Computed values

Within r2SCAN on HSE06 geometries, Ba at the Hf position paired with an O vacancy defect in monoclinic HfO₂ (charge -3, spin 1/2, on the O site with 3 Hf at a mean 2.08 Å, about C1 symmetry, nucleus: Hf with 6 O at 2.15 to 2.41 Å, with the most spin) (remark: hardly checked against measurements for such a metal; the orbital term is left out, and may be large; the isotropic part lacks core polarization) is found to have an isotropic component of the ¹⁷⁷Hf hyperfine tensor of 167 MHz and a ¹⁷⁷Hf anisotropic hyperfine parameter b (A∥ = a + 2b) of -8.07 MHz.